Simulation summary

We ran PBEsol on Cd2Al3GaS8 in C2, #5 and found that its formation energy is -0.9 eV atom⁻¹. When Ga2AlP2As in Imm2, #44 is calculated with PBE (remark: doubtful: it includes the strain energy of another functional's geometry), the formation energy is -0.5 eV atom⁻¹. We ran PBEsol on Ti2GeSi3 in C2 and found that its formation energy is -0.6 eV atom⁻¹. When NiCoS2 in P-3m1, #164 is calculated with PBEsol, the formation energy is -0.4 eV atom⁻¹. When ScInSi2O7 in C2, #5 is calculated with r²SCAN (remark: doubtful: it includes the strain energy of another functional's geometry), the formation energy is -3.0 eV atom⁻¹. When ordered Mg0.4Cd0.6O in Cm, #8 is calculated with PBEsol, the formation energy is -1.7 eV atom⁻¹. When Ga2Al2SbAs3 in Cm, #8 is calculated with PW91 (remark: doubtful: it includes the strain energy of another functional's geometry), the formation energy is -0.4 eV atom⁻¹. When TiZrCN in P4mm, #99 is calculated with revTPSS (remark: doubtful: it includes the strain energy of another functional's geometry), the formation energy is -1.4 eV atom⁻¹.